We ran PBEsol on HSE06 geometries on Mg on Si's site next to vanadium (V, which isn't a vacancy) on Si's site in 4H-SiC (P63mc) (4H polytype, charge -2, spin 1/2, on the quasi-cubic site of Si and the quasi-cubic site of Si, about C1 symmetry, nucleus: Si with 4 C at 1.81 to 1.91 Å, 3.1 Å from the atom with the most spin) and found that its local spin population from Voronoi analysis is 0.010 electrons.
When argon diffusion along the Σ5 (210)[001] symmetric tilt grain boundary in fcc rhodium is calculated with r²SCAN (remark: this method missed its lab check), the diffusion barrier of the Ar_RhV_Rh pair along [001] is 2.15 eV, the diffusion barrier of the Ar_RhV_Rh pair along [1-20] is 2.67 eV and the activation energy for migration of the Ar interstitial or interstitialcy along [001] is 1.24 eV.
When Mo substituting for Al at the Σ3 (111)[1-10] symmetric tilt grain boundary in CsCl-type RuAl (solute coverage 3.24 atoms/nm²) is calculated with r²SCAN + Landauer transport (remark: this method missed its lab check on pure metals' clean boundaries; the solute hardly binds there; the solute's site lies off the boundary plane; the functionals differ widely on the added resistance; may not be converged), the added area-specific resistance vs. the undoped boundary is 0.040 fΩ m², the area-normalized resistance is 1.55 fΩ m², the mean reflection coefficient for electrons is 68.2 % and the Landauer G/A is 0.4406 ×10¹⁵ S/m².
We ran harmonic transition-state theory on r²SCAN+rVV10//rev-vdW-DF2 on the reaction NH3* → NH2* + H* on Ir(111) precovered with 1.9 CH2CHCH2 per nm² (1.03 nm² cell) (remark: the same calculation in rev-vdW-DF2 missed its lab check on clean surfaces' barriers) and found that its decadic logarithm of the forward rate coefficient in s⁻¹ at 200 °C is 1.2, its decadic logarithm of the forward rate coefficient in s⁻¹ at 300 °C is 3.2, its decadic logarithm of the forward rate coefficient in s⁻¹ at 400 °C is 4.6 and its base-10 logarithm of the per-site reverse rate constant in s⁻¹ at 300 °C and unit coverages is 4.7.
We ran r²SCAN on r²SCAN+rVV10 geometries on an isolated slab with 6 metal-atom layers built from bulk P21/c HfO₂ in the (001) orientation (2x1 cell, bare film, Sc-doped at 2 Hf sites with 1 O vacancy, cell area 53 Å², dopants in the 2nd cation layer) (remark: not checked against measurements) and found that its solution energy of Sc taking up bixbyite Sc₂O₃ and giving off monoclinic HfO₂ is 0.664 eV per Sc and its ΔE_vac(doped) − ΔE_vac(undoped) with ΔE_vac taken as dopant-side face minus far face is -0.42 eV.
We ran CCSD(T)//ωB97X-D3(BJ) on the electron-impact fragmentation of Ta(SiH₃)Cl₄ gas into the positive ion TaCl₄⁺ and the negative ion SiH₃⁻ (remark: not checked against measurements) and found that its minimum energy thermochemically required for the reaction at 0 K is 7.68 eV.
We ran LAK on r²SCAN geometries on an In atom (bonded to 6 O; 3.44 Å from the defect) at interstitial H (charge -1; as H on metal; nearest metals In at 1.7 Å, Zn at 1.8 Å, In at 2.1 Å, In at 3.3 Å and In at 3.4 Å) in amorphous In-Zn oxide (In:Zn = 2:1) (remark: such values missed their lab check, which had only other elements; a learned potential made the glass; usually not the lowest form at this charge) and found that its ¹¹⁵In NMR quadrupolar coupling parameter C_Q is 136 MHz.
When Ti on Hf's site next to Y on Zr's site in HfZrO4 (Pc) (polar orthorhombic phase, Hf and Zr in alternate (001) planes, charge 0, spin 1/2, about C1 symmetry, nucleus: Ti with 7 O at 1.93 to 2.29 Å, part of the defect, 2.03 Å from the atom with the most spin) is calculated with r²SCAN on HSE06 geometries (remark: a lower, rearranged state exists), the local spin population from Voronoi analysis is -0.040 electrons.
We ran optB88-vdW//rev-vdW-DF2 on the reaction Cu(P(CH3)3)(acac)* → Cu(P(CH3)3)* + acac* on Al-terminated θ-CuAl2(001) precovered with 15.9 Al per nm² (1.83 nm² cell, acac: acetylacetonate) (remark: the same calculation in rev-vdW-DF2 missed its lab check on clean surfaces' barriers; the saddle has no imaginary mode on a rigid slab; it binds differently on the clean surface; the clean surface's value is doubtful) and found that its ΔEa,app (covered − clean), with gas-phase reference states is 0.84 eV.
When an O atom (bonded to 2 In and 2 Zn; 3.27 Å from the defect) at an O vacancy (charge 0; the missing O was bonded to 2 In and 2 Zn; nearest metals In at 1.5 Å, Zn at 2.0 Å, In at 2.5 Å, Zn at 2.5 Å and Zn at 3.3 Å) in amorphous oxide of In and Zn in the atomic ratio 1:5 is calculated with LAK on r²SCAN geometries (remark: such values missed their lab check; a learned potential made the glass; includes a lasting rearrangement of the glass), the nuclear quadrupole coupling constant C_Q of ¹⁷O is 3.17 MHz.
When gaseous SiClBrI (name: bromochloroiodosilyl radical) is calculated with binary-encounter-Bethe (BEB) theory on Hartree-Fock orbitals with an ωB97M-V threshold (remark: this method missed its lab check), the maximum total electron-impact ionization cross section is 14.8 Å².
We ran ωB97X-D3(BJ) on the gas-phase reaction of NiCl₂ with GeH₄ giving the oxidative-addition product NiH(GeH₃)Cl₂ and found that its atomic charge of Ni in the first reactant from Hirshfeld population analysis is 0.41 e, its reacting Ge-H bond distance in reactant 2 is 1.53 Å, its Mayer bond order of the second reactant's reacting germanium–hydrogen bond is 0.96 and its net atomic charge of Ge in the second reactant from Hirshfeld analysis is 0.24 e.